Simulation summary

reaction Al(CH3CH(CH2)CH3)2(dmap)* → Al(CH3CH(CH2)CH3)2* + dmap* on Al-terminated Ni2Al3(10-11), dmap: 1-dimethylamino-2-propoxide
functional: RPBE//rev-vdW-DF2
activation barrier from the adsorbed reactant: 0.57 eV
energy of the transition state relative to the gas-phase reactant: 0.47 eV

Si, complex formed by interstitial N and Bi at a substitutional site, charge +1, spin 1/2, about Cs symmetry, nucleus: Si with 4 Si at 2.34 to 2.36 Å, 3.73 Å from the atom with the most spin, mean of 2 alike
functional: DD-PBE0 on HSE06 geometries
remark: sensitive to the k-mesh; the isotropic part lacks core polarization
isotropic ²⁹Si hyperfine coupling a: -18.7 MHz
axial ²⁹Si hyperfine coupling b (A∥ = a + 2b): -3.24 MHz

unpassivated TiN(100) surface, etch step CF4(g) → CF3 (on 2 Ti) + F (on 1 Ti) (CF4 breaking its C-F bond), 1.16 nm² cell
functional: transition-state theory on RPBE//r2SCAN+rVV10
remark: not checked against measurements
log10 of the rate of crossing the barrier in s⁻¹ (from the gas at 1 Torr, per free site, 25 °C): -16.6
log10 of the rate of crossing the barrier in s⁻¹ (from the gas at 1 Torr, per free site, 250 °C): -8.1
log10 of the rate of crossing the barrier in s⁻¹ (from the gas at 1 Torr, per free site, 600 °C): -3.3

non-crystalline In2O3, O atom (neighbours In at 2.08 Å (which has 5 O), In at 2.16 Å (5 O), In at 2.23 Å (5 O), In at 2.24 Å (4 O); 2.61 Å from the defect) at an O vacancy (charge 0; the missing O was bonded to 4 In; nearest metals In at 1.7 Å, In at 2.0 Å, In at 2.3 Å, In at 2.7 Å and In at 3.4 Å)
functional: r2SCAN
remark: not checked against measurements; a learned potential made the glass; with the core hole its sign may differ
initial-state O 1s binding-energy shift (relative to its element's mean in the defect-free film): 0.73 eV
initial-state O 1s binding-energy shift (relative to the same atom without the defect): 0.25 eV

MgO, complex formed by the Mg vacancy and a Ga substitutional on Mg, charge +1, spin 1, about C2v symmetry, nucleus: O with 6 Mg at 2.08 to 2.15 Å, 2.93 Å from the atom with the most spin, mean of 4 alike
functional: HSE06
isotropic ¹⁷O hyperfine coupling a: -1.20 MHz
axial ¹⁷O hyperfine coupling b (A∥ = a + 2b): -2.69 MHz
quadrupole coupling eQVzz/h of ¹⁷O: -0.72 MHz
field-gradient asymmetry η: 0.50
net spin on the atom (in its Voronoi cell): 0.029 electrons
net s spin on the atom (in its PAW sphere): 0.001 electrons

monoclinic HfO2, complex formed by a W substitutional on Hf and a Si substitutional on Hf, charge 0, spin 1, about C1 symmetry, nucleus: Hf with 7 O at 2.03 to 2.30 Å, 3.32 Å from the atom with the most spin
functional: PBEsol on HSE06 geometries
remark: hardly checked against measurements for such a metal; the isotropic part lacks core polarization
isotropic ¹⁷⁷Hf hyperfine coupling a: 12.1 MHz
axial ¹⁷⁷Hf hyperfine coupling b (A∥ = a + 2b): 0.35 MHz

rutile GeO2 (P42/mnm), Fe substitutional on Ge, net spin 2 μB at charge 0 and 3 μB at charge -1, in a metastable form at charge -1
functional: HSE06
remark: a lower electronic state was found; such barriers missed their lab check, and real ones can be far lower
classical capture barrier from the configuration-coordinate curves (electron capture at charge 0): 0.14 eV
Marcus capture barrier (electron capture at charge 0): 0.18 eV
classical capture barrier from the configuration-coordinate curves (hole capture at charge -1): 0.15 eV
Marcus capture barrier (hole capture at charge -1): 0.11 eV

V_Si near the interface in SiO2/4H-SiC model 3, with SiO2 on both polar faces, 0.6 Å into the 4H-SiC from interface 1, the Si face, (0001), of 4H-SiC against SiO2, at a site bonded to 3 C + 1 O, Fermi level at the VBM of 4H-SiC, against Si
functional: HSE06
remark: one site in one model; the defect moves or rebonds away from this site; includes a wider rearrangement of the stack; not checked against measurements
formation energy (charge 0): 7.15 eV